Computed values

| Crystal | Symmetry | System | Method | Remark | Result |
|---|---|---|---|---|---|
| MgNi4Zn | F-43m | neutral B at an interstitial site (B_i), 24-atom cell, chemical potentials of the pure elements | DFT-PBEsol | - | formation energy 0.75 eV |
| CaMg2V2O8 | R3m | - | DFT-PBEsol | - | onset of strong absorption (10 per μm) 3.495 eV; reflectance at 589 nm 16.34 %; refractive index at 589 nm 2.357; extinction coefficient at 589 nm 0.000; refractive index at 193 nm 2.053; extinction coefficient at 193 nm 1.038 |
| ZnAl | P4/nmm | - | DFT-HSE06 | doubtful | density of states within about 0.4 eV of the Fermi level 0.298 states/eV per atom |
| La2PdGa | P4/mmm | (110) surface, 10.3 Å film | DFT-r2SCAN | - | work function 2.71 eV |
| Cs2K2HgSb2 | R-3m | - | DFT-PBEsol | - | elastic Debye temperature 95.92 K |
| Y8SiBi3Te4 | R-3m | neutral Y-site vacancy (VY) (next to 2 Bi, 1 Si and 3 Te), 32-atom cell, chemical potentials of the pure elements | DFT-HSE06 | doubtful: it includes the strain energy of another functional's geometry | formation energy 2.35 eV |
| RhPtGe2 | Pmn21 | (010) surface, 5.5 Å film | HSE03 | - | calculated band gap 0.00 eV |
| La2Pt2Au(101) surface | P4/mbm | d_slab = 12.1 Å | DFT-PBEsol | - | work function 2.84 eV |
| thortveitite-type Sc2Ge2O7 | C2/m | (110) surface, 15.4 Å film | DFT (LDA) | - | electron affinity 3.56 eV |
| In2Al3P5 | R3m | (11-20) surface, 8.0 Å film | HSEsol | - | calculated band gap 2.04 eV |
| Cs2InCrI6 | Fm-3m | - | MACE-MPA-0 (machine-learned potential) | not the ground state | formation energy -1.03 eV/atom |
| pinchite (Hg5O4Cl2) | - | substitutional S impurity at the O site (SO), 1/16 substitution | r2SCAN+D3(BJ)-ATM | - | substitution energy 0.40 eV |